DFT results

SrGe2O5 in C2/c, (100) surface, O termination above O and SrGe2O | r²SCAN | O surface-atom displacement along the outward normal, referenced to the slab center -0.16 Å
SrCu3O4 in Cmmm, (120) surface, SrCu3O4 termination above SrCu3O4 | r²SCAN | O surface-atom displacement along the outward normal, referenced to the slab center -0.01 Å | Cu surface-atom displacement along the outward normal, referenced to the slab center -0.03 Å | Sr surface-atom displacement along the outward normal, referenced to the slab center -0.12 Å
alpha-scandium, (0001) surface, Sc termination above Sc | r²SCAN | Sc surface-atom displacement along the outward normal, referenced to the slab center -0.05 Å
sodium ferrate(IV) in P-1, (001) surface, Na termination above O | r2SCAN+U | Na surface-atom displacement along the outward normal, referenced to the slab center -0.24 Å
ScInO3 in R-3, (01-12) surface, 2 O termination above ScIn | r²SCAN | O surface-atom displacement along the outward normal, referenced to the slab center -0.07 Å
GaGeSb in P-3m1, (10-10) surface, ending in half a plane of Ga over GeSb | r2SCAN+rVV10 | Ga surface-atom displacement along the outward normal, referenced to the slab center -1.11 Å
Rb2UO2Cl4·2H2O in P-1, (001) surface, ending in H (out of ClH) over OH, Cl (out of ClH) and Rb | r²SCAN | H surface-atom displacement along the outward normal, referenced to the slab center -1.00 Å
NbFeAs in Pnma, (101) surface, NbAs termination above Nb | r²SCAN | Nb surface-atom displacement along the outward normal, referenced to the slab center -0.44 Å | As surface-atom displacement along the outward normal, referenced to the slab center 0.17 Å
Ti3P-type Ta3Ge, (100) surface, Ta termination above Ge and Ta | r²SCAN | Ta surface-atom displacement along the outward normal, referenced to the slab center -0.35 Å
Sr2PdSb2 in C2/m, (001) surface, Sb termination above Sr | r2SCAN+rVV10 | Sb surface-atom displacement along the outward normal, referenced to the slab center 0.06 Å
eta-Cu2In, (21-31) surface, a half-occupied layer of Cu termination above In | r²SCAN | Cu surface-atom displacement along the outward normal, referenced to the slab center -0.34 Å
NiPd2 in I4/mmm, (101) surface, a half-occupied layer of Ni termination above Pd | r²SCAN | Ni surface-atom displacement along the outward normal, referenced to the slab center -0.25 Å
KErTe2 in R-3m, (0001) surface, a half-occupied layer of K termination above Te | r2SCAN+rVV10 | K surface-atom displacement along the outward normal, referenced to the slab center -0.38 Å
TiCoB3 in Cmcm, (110) surface, ending in Ti over Co | r²SCAN | Ti surface-atom displacement along the outward normal, referenced to the slab center -0.10 Å
Cr(SO4)F in C2/c, (001) surface, a half-occupied layer of Cr termination above O | r2SCAN+U | Cr surface-atom displacement along the outward normal, referenced to the slab center -1.67 Å
sodium bis(oxalate)borate in Cmcm, (001) surface, O termination above O and C | r²SCAN | O surface-atom displacement along the outward normal, referenced to the slab center -0.07 Å
monoclinic terbium oxide hydroxide, (10-1) surface, H termination above O | r²SCAN | H surface-atom displacement along the outward normal, referenced to the slab center 0.07 Å
BaCuTaS4 in P21/m, (11-2) surface, CuS termination above BaS | r2SCAN+rVV10 | Cu surface-atom displacement along the outward normal, referenced to the slab center -0.11 Å | S surface-atom displacement along the outward normal, referenced to the slab center 0.06 Å
Nb2Rh2GaSb in I-42d, (101) surface, ending in half a plane of Rh over NbSb, Rh and NbGa | r²SCAN | Rh surface-atom displacement along the outward normal, referenced to the slab center -0.22 Å
BiGeTe3 in P-31m, (10-12) surface, ending in Te over BiGe, Te, Te and Te | r2SCAN+rVV10 | Te surface-atom displacement along the outward normal, referenced to the slab center -0.21 Å
CuPSe in Pnma, (010) surface, CuPSe termination above CuPSe | r²SCAN | Cu surface-atom displacement along the outward normal, referenced to the slab center -0.50 Å | P surface-atom displacement along the outward normal, referenced to the slab center -0.16 Å | Se surface-atom displacement along the outward normal, referenced to the slab center 0.22 Å
Ba3Te4O11 in P-1, (001) surface, O (out of BaO3) termination above Te, BaO2 (out of BaO3) and O | r²SCAN | O surface-atom displacement along the outward normal, referenced to the slab center -1.41 Å
Ba2PdGa10 in I4/mmm, (101) surface, Ga termination above Ga, Ga, Ga and Ba | r²SCAN | Ga surface-atom displacement along the outward normal, referenced to the slab center -0.15 Å
BaCrP2O7 in P-1, (001) surface, BaO termination above PO2 | r2SCAN+U | O surface-atom displacement along the outward normal, referenced to the slab center 0.13 Å | Ba surface-atom displacement along the outward normal, referenced to the slab center -0.50 Å
BiAsSe in C2/m, (110) surface, ending in Se over BiAs | r2SCAN+rVV10 | Se surface-atom displacement along the outward normal, referenced to the slab center 0.17 Å
CaAu2Ge2 in I4/mmm, (001) surface, a half-occupied layer of Au termination above Ge | r²SCAN | Au surface-atom displacement along the outward normal, referenced to the slab center -0.68 Å
strontium tin oxide in Imma, (121) surface, 2 O termination above O | r²SCAN | O surface-atom displacement along the outward normal, referenced to the slab center -0.15 Å
KPO2NH in R-3, (0001) surface, ending in H (out of KH) over O, N, P, K (out of KH) and O | r²SCAN | H surface-atom displacement along the outward normal, referenced to the slab center 0.01 Å
AgCu2O2(SO4)2 in C2/m, (10-1) surface, a half-occupied layer of Ag termination above O | r²SCAN | Ag surface-atom displacement along the outward normal, referenced to the slab center -2.28 Å
HfAl4C4 in P-3m1, (10-10) surface, HfAl2C2 termination above Al4C4 | r²SCAN | Hf surface-atom displacement along the outward normal, referenced to the slab center -0.30 Å
Dy2O2(CN2) in P-3m1, (01-11) surface, O termination above N | r²SCAN | O surface-atom displacement along the outward normal, referenced to the slab center -0.04 Å
Sr2Rh4PtB4 in Fmmm, (001) surface, a half-occupied layer of Rh termination above Sr | r²SCAN | Rh surface-atom displacement along the outward normal, referenced to the slab center -0.17 Å